1. dissociation of adsorbed SiH2Cl2 into SiHCl2* and H* on Si-terminated NbSi2(10-12) bearing 7.8 CH3O per nm², cell cross-section 1.53 nm^2: rev-vdW-DF2 (remark: this method missed its lab check on clean surfaces' barriers; the surface itself rearranges; the saddle has no imaginary mode on a rigid slab; the layer rearranges into a higher form than its reference, and a lower one may exist) reverse activation barrier from the separately adsorbed products 0.66 eV
2. SiH3CH3* dissociation to SiH2CH3* and H* on C6H6-precovered (1.7 nm⁻²), Si-terminated C54-TiSi2(111), cell cross-section 1.82 nm^2: RPBE//rev-vdW-DF2 reverse activation barrier from the separately adsorbed products 0.54 eV
3. surface reaction H2O(ads) + F(ads) → HF(ads) + OH(ads) on Ru(0001) bearing 11.8 preadsorbed F per nm², cell cross-section 1.02 nm^2: RPBE//rev-vdW-DF2 (remark: an adsorbed state may be short-lived) reverse activation barrier from the separately adsorbed products 0.50 eV
4. the reaction SiH3CH3* → SiH2CH3* + H* on Si-terminated PtSi(011) (axes b < a < c) precovered with 15.8 Si per nm², 1.58 nm² cell: rev-vdW-DF2 (remark: this method missed its lab check on clean surfaces' barriers; the surface itself rearranges; the layer rearranges into a lower form than its reference; an adsorbed state may be short-lived; the search may have missed a lower arrangement of the layer) reverse activation barrier from the separately adsorbed products 1.99 eV
5. Si2H6* → SiH3SiH2* + H* on Co/Si-terminated CoSi(100) with 0.6 iPr-dad per nm², 1.56 nm² cell, iPr-dad: 1,4-diisopropyl-1,4-diazabutadiene: rev-vdW-DF2 (remark: this method missed its lab check on clean surfaces' barriers) reverse activation barrier from the separately adsorbed products 0.97 eV, energy of the transition state relative to the gas-phase reactant -2.14 eV
6. reaction Cu(dmap)2* → Cu(dmap)* + dmap* on Al-terminated θ-CuAl2(001) precovered with 10.9 O per nm², 1.83 nm² cell, dmap: 1-dimethylamino-2-propoxide: optB88-vdW//rev-vdW-DF2 (remark: the same calculation in rev-vdW-DF2 missed its lab check on clean surfaces' barriers; the surface itself rearranges; the layer rearranges into a lower form than its reference; the layer has a lower arrangement that the search missed; the layer rearranges into a higher form than its reference, and a lower one may exist) reverse activation barrier from the separately adsorbed products 2.82 eV